According to rev-vdW-DF2, the HfPdAgAl (110) surface (#216) (11.4 Å thick film) has an electron work function of 4.3 eV. According to vdW-DF2, a neutral Nb vacancy in NbCoTe2 (P3m1) (36-atom cell) (remark: doubtful: the moment doesn't fit the electron count, so bands are partly filled on this k-mesh) has a total magnetic moment per cell of 2.113 μ_B and a maximum local spin moment of 0.717 μ_B. At the r2SCAN+SOC level, Sc3C (Immm) shows an average volume per atom of 20 Å3/atom. According to PBEsol+DMFT, cadmium-site nickel in cinnabar cadmium(II) telluride (#152) (dopant: Ni, 8.33%) has a max. long-lived d moment (PM state) of 0.923 μ_B and a maximum short-time (τ = 0) d-shell moment of 1.075 μ_B. According to GGA-PBEsol, the neutral gold vacancy in Ni4AuGa3 (#123) (32-atom supercell, elemental reference states) has a ΔE_f of 1.4 eV. According to HSE12s, Cd substituting for Sn (10-fold site) in Pt2Sn3 (P63/mmc) (16.7% Cd) has a density of electronic states g(E) within roughly 0.4 eV on either side of the Fermi level of 0.256 states/eV per atom. According to MACE-MPA-0 (machine-learned potential), a neutral nitrogen-on-phosphorus antisite defect in Ga2Al2N3P (#160) (32-atom supercell, elemental reference states) has a ΔE_f of -0.7 eV. According to rVV10, O substituting for S in Ni5GeS2 (I4/mmm) (1 in 8) (remark: doubtful) has a total magnetic moment per cell of 0.421 μ_B.